| Compound | Space group | Functional | Remark | Result |
|---|---|---|---|---|
| Zr-Pt-Au-Al compound Zr3PtAu2Al3 | P-62m, #189 | r2SCAN | - | reflectance at 450 nm 54 %; reflectance at 550 nm 51 %; reflectance at 633 nm 52 %; reflectance at 650 nm 52 % |
| Ca-Zn compound CaZn4 | I4/mmm, #139 | r2SCAN | - | elastic tensor component C11 70.2 GPa; elastic tensor component C12 54.6 GPa; elastic tensor component C13 58.7 GPa; elastic tensor component C33 82.1 GPa; elastic tensor component C44 29.3 GPa; elastic tensor component C66 27.3 GPa |
| La2Mo2Ge2C | C2/m, #12 | r2SCAN | - | V/N 20.1 Å^3/atom |
| La5Ti4O15 (lanthanum titanium oxide) | P21/c, #14 | HSE06 | - | calculated minimum direct band gap 0.53 eV |
| TlCuZrSe3 | Cmcm | r2SCAN | - | 6s-projected electron count per Tl site in the occupied bands 1.9; thallium 6s band centre (filled states only, valence band top at zero) -5.13 eV; 6p-projected electron count per Tl site in the occupied bands 0.9; 3d-projected electron count per Cu site in the occupied bands 9.7; copper 3d band centre (filled states only, valence band top at zero) -2.51 eV; 4d-projected electron count per Zr site in the occupied bands 2.7 |
| Rb4CuHg3F12 (rubidium copper mercury fluoride) | I4/mmm, #139 | r²SCAN+U | - | magnetic moment 0.05 μB per atom |
| Sr2Rh3IrGe4 | P-4m2 | r2SCAN | metallic, and in good metals electrons carry most of the heat | Pugh's ratio B/G 1.48; longitudinal sound velocity 4.60 km/s; shear wave velocity 2.74 km/s; average sound velocity 3.03 km/s; Debye temperature TD 338 K; minimal lattice thermal conductivity (k_min) 0.79 W/(m K) |
| Ni2CoV2O8 | Cmce | r²SCAN+U | - | modulus of elasticity in shear 67.6 GPa; modulus of elasticity 174 GPa; Poisson ratio 0.29; D_calc 4.80 g cm⁻³; bulk modulus −V(∂P/∂V) 138 GPa; universal anisotropy index A^U 0.03 |
| CsBiSe2 (cesium bismuth selenide) | R-3m, #166 | r²SCAN with spin–orbit coupling | - | valence-band spin splitting 0.00 meV; valence-band spin-splitting constant 0.00 eV Å; spin splitting of the conduction band 0.00 meV; coefficient α of the linear-in-k spin splitting in the conduction band 0.00 eV Å |
| Ca-Au-Pb compound Ca2Au2Pb | P4/mbm, #127 | r2SCAN | - | density of states at the Fermi energy 0.37 per eV per atom |
| Tl2HgSn3Br8 (thallium mercury tin bromide) | R3m, #160 | r²SCAN+rVV10 | - | calculated bandgap 2.32 eV |
| Na2Sr3Cl8 (sodium strontium chloride) | C2/m, #12 | r²SCAN+rVV10 | - | distance to the convex hull 105 meV atom⁻¹; E_coh per atom 4.02 eV atom⁻¹; D_calc 2.47 g cm⁻³ |
| La2YMg3Ir2Pt | Amm2, #38 | r2SCAN | - | volume-normalised absorption cross-section of a small spherical particle in water over 400–700 nm 16 μm²/μm³; volume-normalised absorption cross-section of a small spherical particle in water over 700–1350 nm 4.9 μm²/μm³ |
| Sr-Pd-Zn compound Sr8PdZn2 | C2/m, #12 | r²SCAN+rVV10 | - | electric field gradient Vzz at Pd 2.24 ×10²¹ V/m²; Pd quadrupolar asymmetry parameter ηQ 0.96; absolute value of eQV_zz/h at the palladium nucleus 35.8 MHz; maximum palladium nuclear quadrupole resonance (NQR) frequency 9.53 MHz; electric field gradient Vzz at Zn -4.00 ×10²¹ V/m²; Zn quadrupolar asymmetry parameter ηQ 0.79 |
| Cs2LiRh3F12 (cesium lithium rhodium fluoride) | R-3m, #166 | r2SCAN | - | me* (∥ ab) 4.5 m_e |
| MnNi15As4 (manganese nickel arsenide) | P4/mmm, #123 | r2SCAN | - | magnetic moment 0.54 μB per atom |
| KAgMnCl4 (potassium silver manganese chloride) | P21/m, #11 | r²SCAN+U+rVV10 | - | average volume of potassium atoms by Bader partitioning 21.4 Å^3; average volume of silver atoms by Bader partitioning 20.5 Å^3; average volume of manganese atoms by Bader partitioning 12.9 Å^3; average volume of chlorine atoms by Bader partitioning 31.0 Å^3 |
| Y-Au-Zn compound YAu2Zn4 | Cmmm, #65 | r2SCAN | - | V/N 17.8 Å^3/atom |
| Y2MgRh4As3 | P-4m2 | r2SCAN | - | reflectance at 450 nm 45 %; reflectance at 550 nm 46 %; reflectance at 633 nm 44 %; reflectance at 650 nm 44 % |
| La2MgIr3P4 (lanthanum magnesium iridium phosphide) | P-4m2, #115 | r2SCAN | - | calculated band-gap energy (incl. SOC) 0.00 eV |
| Fr2SiB4O9 | C2, #5 | HSE06 | - | calculated minimum direct band gap 6.05 eV; calculated band-gap energy (incl. SOC) 6.02 eV; calculated Eg^dir (with SOC) 6.05 eV |
| Co-Rh-Ga compound CoRh4Ga5 | P4/mmm, #123 | r2SCAN | - | ΔHf -0.62 eV atom⁻¹ |
| C7H7LaN2O8 | P-1, #2 | r²SCAN+rVV10 shifted to the HSE06 gap | - | refractive index extrapolated to infinite wavelength 1.70; ion-clamped dielectric constant 2.90; n(589 nm) 1.73; birefringence in the long-wavelength limit 0.270; birefringence value (Δn) at λ = 589 nm 0.295; Abbe number (νd) 33 |
| SrCu2GaS4 (strontium copper gallium sulfide) | I-42m, #121 | r2SCAN | - | worst-axis ρ0λ 497 ×10⁻¹⁶ Ω m² |
| Li7AsN4 | P42/nmc, #137 | r2SCAN | - | absolute value of eQV_zz/h at the nitrogen nucleus 3.05 MHz; maximum nitrogen nuclear quadrupole resonance (NQR) frequency 2.50 MHz |
| PtSn(NH3)4Cl6 | Cmce, #64 | r²SCAN+rVV10 | - | average volume of platinum atoms by Bader partitioning 23.5 Å^3; average volume of tin atoms by Bader partitioning 12.3 Å^3; average volume of nitrogen atoms by Bader partitioning 13.9 Å^3; average volume of hydrogen atoms by Bader partitioning 3.5 Å^3; average volume of chlorine atoms by Bader partitioning 31.3 Å^3 |
| YTaFe4 | F-43m | r2SCAN | - | interband imaginary permittivity ε″ at 0.5 eV 28; interband imaginary permittivity ε″ at 0.75 eV 31; interband imaginary permittivity ε″ at 1 eV 42; interband imaginary permittivity ε″ at 1.25 eV 31; interband imaginary permittivity ε″ at 1.5 eV 40; interband imaginary permittivity ε″ at 2 eV 29 |
| Na3CrNp2N6 (sodium chromium neptunium nitride) | C2/m, #12 | r2SCAN | - | spontaneous magnetization 0.37 T |
| FeAlCrO4 (iron aluminum chromium oxide) | C2/c, #15 | HSE06 | - | calculated minimum direct band gap 2.93 eV |
| YHf2NiCu2Al3 | Amm2 | r2SCAN | - | N(EF) including spin-orbit coupling 0.57 per eV per atom; cohesive energy Ec including the spin-orbit interaction 4.87 eV atom⁻¹ |
| HgCdTe2 (mercury cadmium telluride) | R3m, #160 | r²SCAN+rVV10 shifted to the HSE06 gap | - | refractive index for 589 nm light polarised normal to the c axis 3.27; refractive index nc at 589 nm 3.36 |
| BaCa2Si2 (barium calcium silicide) | P21/m, #11 | r2SCAN | - | electric field gradient Vzz at Ba 6.27 ×10²¹ V/m²; Ba quadrupolar asymmetry parameter ηQ 0.07; absolute value of eQV_zz/h at the barium nucleus 35.8 MHz; maximum barium nuclear quadrupole resonance (NQR) frequency 17.9 MHz |